Simulation summary

- TlAcTe2 in R-3m, No. 166: r2SCAN+rVV10 electron DOS effective mass 1.6 m₀, CB effective density of states at 300 K 5.1e+19 per cm³, energy separation to the next conduction band 0.80 eV, hole eff. mass 0.31 m₀, m_dh* 0.29 m₀, effective valence band density of states (300 K) 3.9e+18 per cm³
- Zr4Ni2Al5 in P2/m: r2SCAN imaginary part of the interband dielectric function at 0.5 eV 67, imaginary part of the interband dielectric function at 0.75 eV 50, imaginary part of the interband dielectric function at 1 eV 32, imaginary part of the interband dielectric function at 1.25 eV 28, imaginary part of the interband dielectric function at 1.5 eV 27, imaginary part of the interband dielectric function at 2 eV 23